| Compound | Space group | Functional | Result |
|---|---|---|---|
| RuSiO₄ | P1, no. 1 | r²SCAN | density 4.73 g/cm^3; decomposition energy (negative if stable) 52 meV atom⁻¹; atomization energy per atom 5.78 eV per atom; N(EF) 0.15 per eV per atom |
| CuCdO₂ | P2₁/m, no. 11 | r²SCAN+U | density 6.83 g/cm^3; decomposition energy (negative if stable) 82 meV atom⁻¹ |
| Hf₃Si₅ | Cmcm, no. 63 | r²SCAN | density 8.56 g/cm^3; decomposition energy (negative if stable) 10 meV atom⁻¹; atomization energy per atom 5.94 eV per atom; N(EF) 0.26 per eV per atom |
| Nb₃Mo₂C | C2/m, no. 12 | r²SCAN | density 8.76 g/cm^3; decomposition energy (negative if stable) 39 meV atom⁻¹; atomization energy per atom 6.68 eV per atom; N(EF) 0.40 per eV per atom |
| BiRuO₄ | P2/c, no. 13 | r²SCAN | density 8.11 g/cm^3; decomposition energy (negative if stable) 30 meV atom⁻¹; atomization energy per atom 4.49 eV per atom |
| CuSi₂ | P3̄m1, no. 164 | r²SCAN | density 3.90 g/cm^3; decomposition energy (negative if stable) 190 meV atom⁻¹; atomization energy per atom 4.25 eV per atom; N(EF) 0.26 per eV per atom |
| Hf₂SnO₆ | Pbcn, no. 60 | r²SCAN+rVV10 | density 8.76 g/cm^3; decomposition energy (negative if stable) 33 meV atom⁻¹; atomization energy per atom 6.96 eV per atom |
| CBi₂ | P2/m, no. 10 | HSE06+D3 | density 9.39 g/cm^3 |
| LiHgPb₂ | P4/mmm, no. 123 | r²SCAN | density 10.35 g/cm^3; atomization energy per atom 2.07 eV per atom; N(EF) 0.491 per eV per atom |
| CrNi₂Ir | I4/mmm, no. 139 | r²SCAN | density 12.53 g/cm^3; decomposition energy (negative if stable) 90 meV atom⁻¹; atomization energy per atom 5.01 eV per atom; N(EF) 1.00 per eV per atom |
| Tl₄O(CO₃) | C2/m, no. 12 | r²SCAN | density 7.32 g/cm^3; decomposition energy (negative if stable) 46 meV atom⁻¹; atomization energy per atom 4.03 eV per atom |
| FeGeTe₃ | Cc, no. 9 | r²SCAN+rVV10 | density 5.59 g/cm^3; decomposition energy (negative if stable) 108 meV atom⁻¹; atomization energy per atom 3.28 eV per atom |